Computed values

TaNb2N3 (Cm), (010) surface, 7.3 Å film by r2SCAN meta-GGA (remark: doubtful: it includes the strain energy of another functional's geometry) -> E_surf 3.27 J/m²
Ta2TiC3 (Immm), (001) surface, 14.1 Å film by DFT (PBE) -> density of states within about 0.2 eV of the Fermi energy 0.330 states/eV per atom
alpha-PbO2-type tin dioxide (010), 5.8 Å film by DFT (PBE) -> E_surf 1.27 J/m²
Ag2CuSn (010) (P21/m), 9.3 Å film by PBEsol+D3(BJ) (remark: doubtful: it includes the strain energy of another functional's geometry) -> E_surf 1.46 J/m²